First-principles data

According to r²SCAN+rVV10, monoclinic Pd2S3Cl (C2/m, no. 12) has a formation energy per atom of -0.42 eV atom⁻¹.